Computed values

InGa3As2Sb2 (P3m1), neutral As vacancy (next to 4 Ga), under +1.6% of biaxial strain in the (0001) plane, 32-atom cell / PBE (remark: doubtful) / net spin moment of the cell: 0.270 μB / largest spin moment on one atom: 0.018 μB
ZrS2 (zirconium(IV) sulfide) (P-3m1), neutral vacancy on the S sublattice (VS), biaxial ε_∥ = -4.5% on (0001), 27 atoms/cell / PBE+D3(BJ) (remark: doubtful) / net spin moment of the cell: 0.274 μB / largest spin moment on one atom: 0.023 μB
ordered Sn0.75Si0.25C (P-43m), neutral vacancy on the Si sublattice (VSi), supercell size: 32 atoms / LDA / net spin moment of the cell: 0.074 μB / largest spin moment on one atom: 0.010 μB
Ga3AlP3As (P3m1), neutral Ga vacancy (next to 3 As and 1 P), 32-atom cell / LDA (remark: doubtful: the moment doesn't fit the electron count, so bands are partly filled on this k-mesh) / net spin moment of the cell: 1.107 μB / largest spin moment on one atom: 0.511 μB
Sn3N4 (tin(IV) nitride) (I41/amd), In substituting for Sn (InSn) (6-fold site), 1/12 substitution / r2SCAN+D3(BJ) / net spin moment of the cell: 1 μB / largest spin moment on one atom: 0.106 μB
PbGeSi14 (P-42m), Al substituting for Si (AlSi) (site 5 of 5), 1/28 substitution / PBE (remark: doubtful) / net spin moment of the cell: 0.245 μB / largest spin moment on one atom: 0.015 μB
HfSi5N8 (Pm), Bi substituting for Si (BiSi) (site 5 of 5), 1/15 substitution / r²SCAN / net spin moment of the cell: 1 μB / largest spin moment on one atom: 0.198 μB
Heusler FeCo2Si, Al substituting for Si (AlSi), 1/8 substitution / LDA / net spin moment of the cell: 40.23 μB / largest spin moment on one atom: 2.587 μB
ordered Si0.5Ge0.5 (R3m), Mn substituting for Si (MnSi) (next to 1 Ge and 3 Si), +2.4% (0001) biaxial strain ({111} of the parent cubic lattice), 25% Mn-doped / r²SCAN / net spin moment of the cell: 3 μB / largest spin moment on one atom: 3.562 μB
ordered Hf0.75Zr0.25O2 (I-42m), Y substituting for Hf (YHf) (site 2 of 2), 1/12 substitution / PBE (remark: doubtful: the moment doesn't fit the electron count, so bands are partly filled on this k-mesh) / net spin moment of the cell: 0.858 μB / largest spin moment on one atom: 0.042 μB
Mg2CaAs2 (P-3m1), Si substituting for As (SiAs), 1/12 substitution / HSE06 (remark: doubtful) / net spin moment of the cell: 0.500 μB / largest spin moment on one atom: 0.070 μB
Al3Ga2InN6 (P3m1), Fe substituting for Ga (FeGa) (site 1 of 2), 1/6 substitution / PBEsol / net spin moment of the cell: 4.999 μB / largest spin moment on one atom: 3.736 μB
Ga2InP3 (P63mc), neutral Ga antisite on the P site (GaP) (next to 4 Ga), supercell size: 36 atoms / PBEsol (remark: doubtful) / net spin moment of the cell: 0.130 μB / largest spin moment on one atom: 0.010 μB
SiGe2N4 (I-42d), neutral N self-interstitial (N_i), supercell size: 28 atoms / PBEsol / net spin moment of the cell: 1 μB / largest spin moment on one atom: 0.300 μB
ordered Mo0.5W0.5Te2 (P-6m2), neutral W antisite on the Te site (WTe) (next to 3 W), supercell size: 24 atoms / PBE (remark: doubtful) / net spin moment of the cell: 0.001 μB
ordered In0.5Al1.5O3 (R3), neutral vacancy on the In sublattice (VIn), supercell size: 40 atoms / PBEsol / net spin moment of the cell: 3 μB / largest spin moment on one atom: 0.413 μB